Calculated properties

crystal & case & functional & remark & bulk-referenced electron affinity (average of the two surfaces) [eV] \\
\hline
a free-standing (110) film of 4 cation layers cut from non-polar orthorhombic (Pbcn) HfO2 & indexed on a 4.9 × 5.7 × 5.2 Å cell, with 3 H2O taken up on each face per 39 Å² cell & r2SCAN+rVV10 & not checked against measurements; some molecules are loosely bound and turn easily; sensitive to the arrangement of H; the k-mesh can miss a band edge & 2.06 \\